DFT results

hydroxylated (0001) surface of α-Al2O3 with a bridging OH density of 15.3 nm⁻², reaction O-H* + SiCl4 → O-SiCl3* + HCl (first ligand exchange), A = 1.37 nm² per surface cell; transition-state theory on ωB97M-V//r2SCAN+rVV10 (remark: r2SCAN+rVV10 missed its lab check on barriers); log10 of the rate constant in s⁻¹ from the adsorbed state at 300 °C: 5.1; log10 of the rate constant in s⁻¹ from the adsorbed state at 400 °C: 6.1
otherwise H-saturated Ge(001)(2×1), reaction Cl* + H* → HCl(g) (recombinative desorption) at the two atoms of one dimer (Ge-Cl and Si-H), A = 2.56 nm² per surface cell; transition-state theory on HSE06-D3(BJ)//r2SCAN+rVV10 (remark: r2SCAN+rVV10 missed its lab check on barriers; the products lie above the transition state; the saddle may be that of another motion); log10[k(300 °C)/s⁻¹]: -5.3; log10[k(400 °C)/s⁻¹]: -2.3; log10[k(500 °C)/s⁻¹]: -0.1
otherwise hydrogen-covered GaN (0001) face with a single In atom incorporated at the closest equivalent outermost-layer site not directly bonded to the reaction center, reaction NH2* + H* → NH3(g) (recombinative desorption) at two neighbouring top atoms (Ga-NH2 and Ga-H), 3/4 ML H, 1.05 nm² supercell; transition-state theory on HSE06-D3(BJ)//r2SCAN+rVV10 (remark: r2SCAN+rVV10 missed its lab check on barriers; the products lie above the transition state); log10[k(700 °C)/s⁻¹]: 5.4; log10[k(900 °C)/s⁻¹]: 6.6; log10[k(1100 °C)/s⁻¹]: 7.5
clean Si(001)-(2×1) under −1.5% biaxial strain, reaction Sb (second layer) + Si (top layer) → Sb (top layer) + Si (second layer) (direct exchange between the top two layers; the two bonded atoms swap places directly, with no adatom or vacancy to help), A = 2.29 nm² per surface cell; transition-state theory on rev-vdW-DF2//r2SCAN+rVV10 (remark: not checked against measurements); log10[k(400 °C)/s⁻¹]: 9.6; log10[k(600 °C)/s⁻¹]: 10.5; log10[k(800 °C)/s⁻¹]: 11.0; log10[k(1000 °C)/s⁻¹]: 11.4
amorphous Si3N4 with 4.3 NH2 and 4.3 NH per nm², etch step (*N)3SiF + HF(g) + H2O(g) → (*N)2SiF2 + *NH + H2O(g) (HF breaking the Si-N back bond, with H2O as the proton's relay), at a site where one Si atom starts bonded to F at 1.59, N at 1.73, N at 1.76, N at 1.78 Å, 1.16 nm² cell; transition-state theory on ωB97M-V//r2SCAN+rVV10 (remark: r2SCAN+rVV10 missed its lab check on barriers; its edge-sharing tetrahedra may be unusually reactive; one patch of a glass that a learned potential made; one site of one small amorphous model; the surface is metastable, as it has a lower form); log10 of the rate constant (s⁻¹) from the adsorbed state at 25 °C: -7.8; log10 of the rate constant (s⁻¹) from the adsorbed state at 250 °C: 1.1; log10 of the rate constant (s⁻¹) from the adsorbed state at 600 °C: 5.9
clean Si(001)-(2×1) under +1.5% biaxial strain, reaction SiHCl3(g) → SiHCl2* + Cl* (dissociative adsorption; the two halves go to the two atoms of one dimer) at whichever two nearby dimer atoms give the lowest path (bare Si and bare Si), A = 2.44 nm² per surface cell; transition-state theory on r2SCAN+rVV10 (remark: this method missed its lab check on barriers; a barrierless path may exist); log10 of the rate constant in s⁻¹ from the adsorbed state at 800 °C: 11.3; log10 of the rate constant in s⁻¹ from the adsorbed state at 1000 °C: 11.3
amorphous SiO2 with 4.1 OH/nm², reaction O-H* + O-Mg(C5H5)* → (O)2Mg* + CpH (later ligand exchange; following O-H* + MgCp2 → O-Mg(C5H5)* + CpH; the grafted Mg is bonded to one O and one OH of the surface), A = 1.45 nm² per surface cell; transition-state theory on rev-vdW-DF2//r2SCAN+rVV10 (remark: r2SCAN+rVV10 missed its lab check on barriers; one patch of a glass that a learned potential made; the products lie above the transition state); log10[k(100 °C)/s⁻¹]: 7.9; log10[k(200 °C)/s⁻¹]: 8.9; log10[k(300 °C)/s⁻¹]: 9.6; log10[k(400 °C)/s⁻¹]: 10.1
hydroxylated wurtzite ZnO(0001) (5.6 bridging OH nm⁻²), reaction O-GaMe2* + H2O → O-GaMe(OH)* + CH4 (co-reactant's ligand exchange; following O-H* + GaMe3 → O-GaMe2* + CH4; the grafted Ga is bonded to one O and one OH of the surface), A = 1.08 nm² per surface cell; transition-state theory on ωB97M-V//r2SCAN+rVV10 (remark: r2SCAN+rVV10 missed its lab check on barriers; the barrier may be largely the molecule's release from another site; the polar slab has an unscreened field); log10 of the rate constant in s⁻¹ from the adsorbed state at 400 °C: 4.3
bare InP(111)A-(2×2), reaction Zn(C2H5)2(g) → ZnC2H5* + C2H5* (dissociative adsorption; ZnC2H5 goes to the P atom and C2H5 to the In atom) at two bonded surface atoms (bare In and bare P), A = 1.80 nm² per surface cell; transition-state theory on rev-vdW-DF2//r2SCAN+rVV10 (remark: r2SCAN+rVV10 missed its lab check on barriers); log10 of the rate constant in s⁻¹ from the adsorbed state at 400 °C: 10.7; log10 of the rate constant in s⁻¹ from the adsorbed state at 550 °C: 11.0; log10 of the rate constant in s⁻¹ from the adsorbed state at 700 °C: 11.2
hydrogen-covered Si0.75Ge0.25 (001) surface with 2×1 periodicity, apart from the reaction site, with in-plane lattice constrained to silicon (ε = −1.0%), reaction SiHCl3(g) → SiHCl2* + Cl* (dissociative adsorption; SiHCl2 goes to the Ge atom and Cl to the Si atom) at the two atoms of one dimer (bare Si and bare Ge), A = 2.36 nm² per surface cell; transition-state theory on ωB97M-V//r2SCAN+rVV10 (remark: r2SCAN+rVV10 missed its lab check on barriers; one random arrangement of the alloy); log10 of the rate constant in s⁻¹ from the adsorbed state at 800 °C: 10.3; log10 of the rate constant in s⁻¹ from the adsorbed state at 1000 °C: 10.5
Pt(111) with 8.4 F per nm² on its terrace, etch step *PtF3 + *F → PtF4(g) (the Pt is an adatom, and takes F from the terrace), 1.07 nm² cell; transition-state theory on RPBE//r2SCAN+rVV10 (remark: not checked against measurements; a higher saddle may lie on the way; its electronic state is in doubt; the products lie above the transition state); lg(k/s⁻¹) for passage over the barrier at 25 °C: 4.0; lg(k/s⁻¹) for passage over the barrier at 250 °C: 7.6; lg(k/s⁻¹) for passage over the barrier at 600 °C: 9.5
bare TiO2(101) (anatase), reaction MoO2Cl2 → MoO2Cl* + Cl* (dissociative adsorption), A = 1.16 nm² per surface cell; transition-state theory on ωB97M-V//r2SCAN+rVV10 (remark: r2SCAN+rVV10 missed its lab check on barriers; a lower path may exist); log10 of the rate constant in s⁻¹ from the adsorbed state at 100 °C: 7.6; log10 of the rate constant in s⁻¹ from the adsorbed state at 200 °C: 8.6; log10 of the rate constant in s⁻¹ from the adsorbed state at 300 °C: 9.3; log10 of the rate constant in s⁻¹ from the adsorbed state at 400 °C: 9.8